DFT results

formula & case & theory & m_e* [m_0] \\
\hline
W2Mo2S5Se3 & two-dimensional crystal, in-plane uniaxial ε = +3.6%, ⊥ shortest lattice translation & MS2 & 0.37 \\